First-principles data

| Crystal | Space group | Theory | Remark | Result |
|---|---|---|---|---|
| LuZnSn | P63/mmc | r2SCAN | - | modulus of rigidity 47 GPa; Young's modulus of elasticity 116 GPa |
| SmAg4In | F-43m | r2SCAN | 4f moments left out | net magnetization 0.0 μB per atom |